Computed values

- cubic Cs2KInI6 (Fm-3m, no. 225), +2.4% (001) biaxial strain, out-of-plane dimension fixed: PBE strain energy 6.158 meV atom⁻¹, direction-averaged in-plane stress σip (positive for tension) 0.798 GPa
- wurtzite zinc sulphide (P6_3mc, no. 186), biaxially strained by +1% in the (0001) plane: r2SCAN strain energy 1.678 meV atom⁻¹, direction-averaged in-plane stress σip (positive for tension) 1.504 GPa
- hexagonal NaSnN (P6_3mc, no. 186), uniaxially strained by -1% along [0001]: PBEsol strain energy 0.530 meV atom⁻¹, uniaxial stress (+ tensile, − compressive) -0.876 GPa
- monoclinic IrPdGeSi (Pm, no. 6), biaxially strained by -2.4% in the (100) plane: LDA (remark: doubtful) strain energy 16.73 meV atom⁻¹
- WMoS2Te2 (P3m1), +4.5% biaxial strain in the (0001) plane, other dimensions held: PET-OMat-S+D3(BJ) (machine-learned potential) strain energy 55.40 meV atom⁻¹, direction-averaged in-plane stress σip (positive for tension) 8.719 GPa
- orthorhombic Al2ZrO5 (Cmcm, no. 63), [100]–[001] shear strain: +3.38%: rigid-ion Morse (force field) strain energy 3.854 meV atom⁻¹, σ_shear 3.269 GPa
- MoSSe, sheet, -3% biaxial strain in its plane: r2SCAN strain energy 29.53 meV atom⁻¹, avg. in-plane σ2D (tension > 0) -5.356 N/m
- delafossite ScCuO2 (R-3m, no. 166), [11-20]–[1-100] shear strain: +0.75%: PBE+U strain energy 0.160 meV atom⁻¹, σ_shear 0.528 GPa
- hexagonal MnFeGe (P6_3/mmc, no. 194), biaxially strained by +1% in the (0001) plane: CHGNet 0.3.0 (machine-learned potential) strain energy 2.330 meV atom⁻¹, direction-averaged in-plane stress σip (positive for tension) 2.953 GPa
- monoclinic Pt3NiGe2Si2 (Pm, no. 6), +2.4% (001) biaxial strain, out-of-plane dimension fixed: PET-OMat-S (machine-learned potential) strain energy 17.46 meV atom⁻¹, direction-averaged in-plane stress σip (positive for tension) 7.116 GPa
- ordered SnSe0.5S1.5, 2D form, both in-plane lattice constants changed by +0.75%: PBE strain energy 1.158 meV atom⁻¹, avg. in-plane σ2D (tension > 0) 0.600 N/m
- rhombohedral SrSnO3 (strontium stannate) (R-3, no. 148), uniaxially strained by -1% along [0001]: rigid-ion Morse (force field) strain energy 0.570 meV atom⁻¹, uniaxial stress (+ tensile, − compressive) -1.249 GPa
- orthorhombic Mn2FeCo (Immm, no. 71), +2.4% (001) biaxial strain, out-of-plane dimension fixed: PET-OMat-S (machine-learned potential) strain energy 13.40 meV atom⁻¹, direction-averaged in-plane stress σip (positive for tension) 7.186 GPa
- monoclinic MgNiO2 (C2/m, no. 12), biaxially strained by +1.5% in the (001) plane: rigid-ion Morse (force field) strain energy 4.425 meV atom⁻¹, direction-averaged in-plane stress σip (positive for tension) 4.846 GPa
- rock-salt tin(II) telluride (Fm-3m, no. 225), +2.25% (0001) biaxial strain, out-of-plane dimension fixed: PET-OMat-S (machine-learned potential) strain energy 5.867 meV atom⁻¹, direction-averaged in-plane stress σip (positive for tension) 1.403 GPa
- orthorhombic Ta2NbC3 (Immm, no. 71), uniaxially strained by -1.2% along [100]: MACE-MPA-0 (machine-learned potential) strain energy 2.537 meV atom⁻¹, uniaxial stress (+ tensile, − compressive) -6.035 GPa
- monoclinic Ga5AlN6 (Cm, no. 8), biaxially strained by +0.8% in the (001) plane: PET-OMAD-S (machine-learned potential) strain energy 1.495 meV atom⁻¹, direction-averaged in-plane stress σip (positive for tension) 2.645 GPa
- orthorhombic ordered Cd0.5Hg0.5S0.5Te0.5 (Pmm2, no. 25), biaxially strained by +0.5% in the (001) plane: Stillinger-Weber (force field) strain energy 0.270 meV atom⁻¹, direction-averaged in-plane stress σip (positive for tension) 0.298 GPa
- GeSi3O8 (C2), -2.4% biaxial strain in the (100) plane: MACE-MPA-0 (machine-learned potential) strain energy 2.309 meV atom⁻¹, direction-averaged in-plane stress σip (positive for tension) -1.000 GPa
- monoclinic Ge2Sb2Te5 (GST-225) (Cm, no. 8), uniaxially strained by +1.5% along [001]: PBE strain energy 1.119 meV atom⁻¹, uniaxial stress (+ tensile, − compressive) 0.731 GPa
- Ta2WCN2 (Amm2), +3% uniaxial strain along [010], other dimensions held: PET-OMAD-S (machine-learned potential) strain energy 16.93 meV atom⁻¹, uniaxial stress (+ tensile, − compressive) 15.32 GPa
- PtNiSi2 (P4mm), +3% uniaxial strain along [100], other dimensions held: PET-OMat-S (machine-learned potential) strain energy 6.373 meV atom⁻¹, uniaxial stress (+ tensile, − compressive) 5.085 GPa
- tetragonal GeHf5N8 (I-4, no. 82), -2.25% (001) biaxial strain, out-of-plane dimension fixed: PET-OMat-S (machine-learned potential) strain energy 10.27 meV atom⁻¹, direction-averaged in-plane stress σip (positive for tension) -4.309 GPa
- tetragonal ordered Ga0.75Al0.25As (I-42m, no. 121), biaxially strained by +1.5% in the (100) plane: PET-OMat-S (machine-learned potential) strain energy 3.328 meV atom⁻¹, direction-averaged in-plane stress σip (positive for tension) 1.483 GPa